First-principles data

1. OH-terminated amorphous Al2O3 (7.2 OH nm⁻²), C6H6 adsorbed, 1.11 nm² cell: r2SCAN+rVV10 (remark: includes a surface proton's move; one patch of a glass that a learned potential made; the slab has a lower form) adsorption-induced change in cell dipole moment, positive with the positive end outward 0.01 e Å, adsorption-energy ZPE correction 0.04 eV, ΔS_ads^harm at 250 °C, 1 bar -133 J/(mol K)
2. amorphous Si3N4 surface with 4.3 NH2 nm⁻² and 4.3 NH nm⁻², butanal adsorbed, 1.16 nm² cell: r2SCAN+rVV10 (remark: one patch of a glass that a learned potential made; the slab has a lower form) adsorption-induced change in cell dipole moment, positive with the positive end outward 0.11 e Å, adsorption-energy ZPE correction 0.04 eV, ΔS_ads^harm at 250 °C, 1 bar -167 J/(mol K)
3. methyl-functionalized amorphous SiO2 (model of SiOCH) with 2.8 Si-CH3/nm² and 1.4 OH/nm², (tert-butyl)phosphine adsorbed, 1.45 nm² cell: r2SCAN+rVV10 (remark: one patch of a glass that a learned potential made; the slab may have a lower form) adsorption-induced change in cell dipole moment, positive with the positive end outward 0.14 e Å, adsorption-energy ZPE correction 0.04 eV, ΔS_ads^harm at 250 °C, 1 bar -162 J/(mol K)
4. clean W(110) surface, methanesulfonic acid adsorbed, 1.13 nm² cell: r2SCAN+rVV10 (remark: a lower, reacted state exists) adsorption-induced change in cell dipole moment, positive with the positive end outward 0.18 e Å, Φ(with adsorbate) − Φ(without adsorbate) -0.29 eV, adsorption-energy ZPE correction -0.05 eV, ΔS_ads^harm at 250 °C, 1 bar -174 J/(mol K)
5. buckled-dimer p(2×2) phase of the clean Si0.5Ge0.5 (100) face, methylsilane adsorbed, 1.22 nm² cell: r2SCAN+rVV10 (remark: one random arrangement of the alloy) adsorption-induced change in cell dipole moment, positive with the positive end outward 0.37 e Å, adsorption-energy ZPE correction 0.02 eV, ΔS_ads^harm at 250 °C, 1 bar -141 J/(mol K)
6. clean Cu(111) surface, MoO2Cl2 adsorbed, 0.88 nm² cell: r2SCAN+rVV10 adsorption-induced change in cell dipole moment, positive with the positive end outward -0.26 e Å, Φ(with adsorbate) − Φ(without adsorbate) 0.55 eV, adsorption-energy ZPE correction -0.01 eV, ΔS_ads^harm at 250 °C, 1 bar -167 J/(mol K)
7. amorphous Ta2O5 with 4.7 OH per nm², aniline adsorbed, 1.27 nm² cell: r2SCAN+rVV10 (remark: one patch of a glass that a learned potential made; the slab has a lower form) adsorption-induced change in cell dipole moment, positive with the positive end outward -0.01 e Å, adsorption-energy ZPE correction 0.09 eV, ΔS_ads^harm at 250 °C, 1 bar -189 J/(mol K)
8. Si(110) at 1 ML H coverage (one H on every top-layer Si), SiH4 adsorbed, 1.25 nm² cell: r2SCAN+rVV10 adsorption-induced change in cell dipole moment, positive with the positive end outward 0.00 e Å, adsorption-energy ZPE correction 0.03 eV, ΔS_ads^harm at 250 °C, 1 bar -96 J/(mol K)
9. clean Mo(110) surface, H2 adsorbed on a full inhibitor layer of acetylacetone (enol) (bound by Hacac → C5H7O2* + ½ H2; 3.3 per nm²), 1.54 nm² cell: r2SCAN+rVV10 adsorption-induced change in cell dipole moment, positive with the positive end outward 0.00 e Å, Φ(with adsorbate) − Φ(without adsorbate) -0.01 eV, adsorption-energy ZPE correction 0.03 eV, ΔS_ads^harm at 250 °C, 1 bar -54 J/(mol K)
10. H/O/TiN(111) with a full O layer on the next-layer N sites and an H:O ratio of 1:3, H sitting on O, acetylacetone (enol) adsorbed, 0.93 nm² cell: r2SCAN+rVV10 adsorption-induced change in cell dipole moment, positive with the positive end outward 0.22 e Å, Φ(with adsorbate) − Φ(without adsorbate) -0.44 eV, adsorption-energy ZPE correction 0.04 eV, ΔS_ads^harm at 250 °C, 1 bar -190 J/(mol K)
11. bare Ru(0001), H2 adsorbed on a full inhibitor layer of ethanol (bound by EtOH → C2H5O* + ½ H2; 5.7 per nm²), 1.57 nm² cell: r2SCAN+rVV10 (remark: includes a rearrangement of the surface; the adsorbed molecule has a nearly broken bond) adsorption-induced change in cell dipole moment, positive with the positive end outward 0.00 e Å, Φ(with adsorbate) − Φ(without adsorbate) 0.00 eV, adsorption-energy ZPE correction 0.08 eV, ΔS_ads^harm at 250 °C, 1 bar -113 J/(mol K)
12. clean Pt(111) surface, butylphosphonic acid adsorbed, 1.07 nm² cell: r2SCAN+rVV10 (remark: its electronic state is in doubt) adsorption-induced change in cell dipole moment, positive with the positive end outward 0.64 e Å, Φ(with adsorbate) − Φ(without adsorbate) -1.09 eV, adsorption-energy ZPE correction -0.04 eV, ΔS_ads^harm at 250 °C, 1 bar -212 J/(mol K)
13. hydroxylated monoclinic ZrO2(-111), with 4.5 bridging OH per nm², bis(cyclopentadienyl)dimethylhafnium adsorbed, 1.33 nm² cell: r2SCAN+rVV10 (remark: includes a rearrangement of the surface) adsorption-induced change in cell dipole moment, positive with the positive end outward 0.38 e Å, adsorption-energy ZPE correction 0.05 eV, ΔS_ads^harm at 250 °C, 1 bar -194 J/(mol K)
14. chlorinated (-111) surface of monoclinic HfO2 with terminal and bridging Cl coverages of 2.3 and 6.9 nm⁻², respectively, HfCl4 adsorbed, 1.31 nm² cell: r2SCAN+rVV10 (remark: includes the strain of a crowded layer) adsorption-induced change in cell dipole moment, positive with the positive end outward -0.53 e Å, adsorption-energy ZPE correction 0.01 eV, ΔS_ads^harm at 250 °C, 1 bar -161 J/(mol K)
15. wurtzite-structure (B4) CoO(0001) with 5.7 bridging OH per nm², standing in for the native oxide of cobalt, (dimethylamino)trimethylsilane adsorbed, 1.40 nm² cell: r2SCAN+rVV10 adsorption-induced change in cell dipole moment, positive with the positive end outward 0.23 e Å, adsorption-energy ZPE correction 0.02 eV, ΔS_ads^harm at 250 °C, 1 bar -182 J/(mol K)
16. OH-terminated amorphous TiO2 (4.1 OH nm⁻²), TiCl4 adsorbed, 1.46 nm² cell: r2SCAN+rVV10 (remark: one patch of a glass that a learned potential made; the adsorbed molecule has a nearly broken bond) adsorption-induced change in cell dipole moment, positive with the positive end outward -0.52 e Å, adsorption-energy ZPE correction 0.06 eV, ΔS_ads^harm at 250 °C, 1 bar -184 J/(mol K)
17. Cu2O(100) with 5.6 bridging OH/nm² (model of native copper oxide), tetrakis(tert-butoxo)hafnium adsorbed, 1.43 nm² cell: r2SCAN+rVV10 (remark: crowded by its periodic images; includes a rearrangement of the surface) adsorption-induced change in cell dipole moment, positive with the positive end outward 0.18 e Å, adsorption-energy ZPE correction 0.08 eV, ΔS_ads^harm at 250 °C, 1 bar -293 J/(mol K)